Simulation summary

Task: estimate the DFT (PBEsol) result for Al on Si's site near Si on Co's site in CoSi₂ (Fm3̄m) (remark: not checked against measurements).
Answer: formation energy relative to that of Al on Co's site -0.54 eV